Simulation summary

monoclinic zirconium(IV) oxide, C_O–Ga_Zr, charge 0, spin 1/2, on the O site with 3 Zr at a mean 2.09 Å, about C1 symmetry, nucleus: Zr with 7 O at 2.05 to 2.30 Å and 1 C at 2.76 Å, 2.76 Å from the atom with the most spin by r2SCAN on HSE06 geometries (remark: this charge is never the stable one; the isotropic part lacks core polarization; in a test radical the isotropic part was over 25% off the all-electron value) => ⁹¹Zr dipolar hyperfine term T (A∥ = a_iso + 2T) -2.50 MHz
ordered Hf₀.₅Zr₀.₅O₂ (space group Pc), Si_Hf–Si_Hf, polar orthorhombic phase, Hf and Zr in alternate (001) planes, charge +1, spin 1/2, about C1 symmetry, nucleus: Zr with 7 O at 2.09 to 2.29 Å, 3.7 Å from the atom with the most spin by DD-PBE0 on HSE06 geometries (remark: a lower, rearranged state exists; the isotropic part lacks core polarization) => ⁹¹Zr dipolar hyperfine term T (A∥ = a_iso + 2T) -0.33 MHz